Calculated properties

According to r2SCAN, two CsCl-type IrAl(110) crystals separated by 7 atomic planes of rock-salt TaN(111) with Ta termination (listed from the bottom up, matched at 8:12:8 surface cells, strained by up to 3.2%, each crystal's close-packed rows turned from the last one's by 7° then 7°) (remark: this method missed its lab check; an idealized interface; a layer is distorted or partly rebuilt) has a work of adhesion between TaN and upper IrAl of 4.50 J/m2.
At the PBEsol level, the CsCl-type RhAl(110) / CsCl-type IrAl(110) junction (listed from the bottom up, strained by up to 0.3%, close-packed rows parallel) (remark: the same calculation in r2SCAN missed its lab check; an idealized interface) shows a work of adhesion per unit area for IrAl atop RhAl of 4.24 J/m2.